r²SCAN run on ZrBe2H2 in P-3m1 finished: electron-phonon resistivity at 300 K = 16.4 μΩ cm
r²SCAN run on AlB6Mg2 in P6/mmm, No. 191 finished: electron-phonon resistivity at 300 K = 4.9 μΩ cm
PBEsol run on CaMgN in R-3m, No. 166 finished: electron-phonon resistivity at 300 K = 26.2 μΩ cm
r²SCAN run on Th2PdSi3 in P6/mmm finished: electron-phonon resistivity at 300 K = 43.5 μΩ cm